Computed values

HSE06 hybrid DFT predicts that Ag2 Br8 Ce1 (C2/m) has a computed energy band gap of 1.96 eV.